rev-vdW-DF2 gives the reaction N2H4* → 2 NH2* on Rh(111) precovered with 11.9 F per nm² (1.01 nm² cell) a N–N separation in the transition state of the bond undergoing scission of 1.94 Å, a magnitude of the TS imaginary frequency with the slab atoms held fixed of 528 cm⁻¹, a net Bader charge of the adsorbate at the transition state of 0.38 e and a ZPE correction to Ea,fwd of -0.14 eV.